First-principles data

When a (11-20) film of KRhF6 (about 8 Å thick, with Br for the outermost F) is calculated with DFT (PBEsol), the average nearest-neighbour interatomic distance is 2.114 angstrom, the thickness excluding van der Waals radii is 8.078 angstrom and the first-neighbor distance from a substitutional site to the film's host atoms is 2.357 angstrom.
We ran SCAN+rVV10 on AlGa5Mg6 in Immm, No. 71 and found that its density of states within about 0.4 eV of the Fermi energy is 0.337 states/eV per atom.
We ran DFT-LDA on the (100) surface of AgCd2GaO4 in I-42m (7.7 Å film) and found that its electron affinity (EA) is 6.5 eV.
When a lithium substitutional on lead in Ti3PbO7 in P21/m, No. 11 (site fraction 1/4) is calculated with r²SCAN+rVV10 (remark: doubtful), the total spin magnetic moment of the cell is 1 μB.
When PuOF in P4/nmm, No. 129 is calculated with BEEF-vdW, the maximum local spin moment is 4.995 μB.
When a slab model of the (110) surface of CuAuLa2 (thickness: approx. 8 Å, indexing: ordered cell) is calculated with DFT (PBEsol), the a is 5.789 angstrom, the b-axis length is 8.809 angstrom, the average nearest-neighbour interatomic distance is 2.858 angstrom and the thickness excluding van der Waals radii is 6.888 angstrom.
When Al4Co3 in R-3m, No. 166 is calculated with DFT-LDA, the density of states within about 0.2 eV of the Fermi energy is 0.698 states/eV per atom.
We ran DFT (PBEsol) on Os2FeZrB2 in Cmmm, No. 65 and found that its density of states within about 0.4 eV of the Fermi energy is 0.705 states/eV per atom, its near-E_F spin polarization is -19.87 %, its highest zone-center phonon frequency of the computed cell is 695.9 cm^-1 and its maximum local spin moment is 1.254 μB.
We ran r²SCAN+SOC on the (010) surface of Hf3Pt2PdZnIn2 in Amm2 (19.3 Å film) and found that its calculated band gap is 0.0 eV.
We ran HSE06 hybrid DFT on the (110) surface plane of Mg3BN3 in P4/mmm, No. 123 (t_film = 4.4 Å) and found that its E_vac − E_VBM is 4.8 eV.
When SnSO in P213 is calculated with r2SCAN meta-GGA, the mass per unit volume is 5.876 g/cm^3, the average nearest-neighbour interatomic distance is 2.296 angstrom, the a is 5.734 angstrom, the mean bond length at the O site for 3-fold coordination is 2.117 angstrom and the mean bond length at the S site for 3-fold coordination is 2.665 angstrom. In the lab, SnSO (phase not stated) shows a density of 5.31 g/cm³ (experimental, not X-ray).
We ran vdW-DF2 on a carbon substitutional on sulfur in TiS2 in I41/amd, No. 141 (site fraction 1/16) and found that its ΔE_sub is 4.2 eV.
When the (001) surface of AuAlS2 in C2/c (14.6 Å film) is calculated with rev-vdW-DF2, the E_vac − E_VBM is 5.8 eV.
When a neutral gallium-on-antimony antisite defect in GaBAsSb in Pmm2, No. 25 (32-atom supercell, referenced to the pure elements) is calculated with HSE06 hybrid DFT (remark: doubtful: it includes the strain energy of another functional's geometry), the defect formation energy is -0.1 eV.
We ran r²SCAN+SOC on a lanthanum substitutional on barium in ZnPt3Ba2Si4 in C222, No. 21 (site fraction 1/6) (remark: doubtful: it includes the strain energy of another functional's geometry) and found that its ΔE_sub is -1.6 eV.
When the (11-20) surface plane of AuAgK2Te2 in P-6m2, No. 187 (t_film = 7.0 Å) is calculated with WC, the calculated direct gap E_g,dir is 1.465 eV.
When a sheet of Hf3PtS8 in P2/m (1 layer) is calculated with r²SCAN+D3(BJ), the average nearest-neighbour interatomic distance is 2.489 angstrom, the thickness excluding van der Waals radii is 3.036 angstrom, the a is 3.615 angstrom and the b-axis length is 12.20 angstrom.
We ran HSE06 hybrid DFT on a magnesium substitutional on iridium in A15 IrTi3 in Pm-3n, No. 223 (12.5% Mg doping) and found that its density of states within about 0.4 eV of the Fermi energy is 0.896 states/eV per atom.
When Mn substituting for Mo (next to 2 Cu, 8 Mo and 4 Ru) in Mo2RuCu in P4mm (1 in 16) is calculated with MACE-MPA-0 (machine-learned potential), the ΔE_sub is 0.1 eV.
We ran PBEsol+DMFT on V3TiS8 in Immm, No. 71 and found that its largest long-lived d-shell local moment in the paramagnetic state is 0.538 μB, its max. instantaneous d moment is 1.871 μB and its quasiparticle mass renormalization is 1.406.
When CuAuYMg in F-43m, No. 216 is calculated with r2SCAN meta-GGA, the density of states within about 0.2 eV of the Fermi energy is 0.594 states/eV per atom and the ⟨v_F⟩ is 6.124 10⁵ m/s.
We ran r2SCAN meta-GGA on the (11-20) surface plane of Sn2Ni2Cu3Ag in R-3m, No. 166 (t_film = 4.3 Å) and found that its average nearest-neighbour interatomic distance is 2.519 angstrom, its film thickness (nucleus to nucleus) is 2.736 angstrom and its shortest nearest-neighbor distance is 2.442 angstrom.
When Al4Cu2W3 in C2/m, No. 12 is calculated with r2SCAN meta-GGA, the mean bond length at the W site for 14-fold coordination is 2.800 angstrom.
We ran DFT (PBEsol) on the (110) surface of LaCoPdP2 in P4/nmm (4.1 Å film) and found that its calculated band gap is 0.0 eV.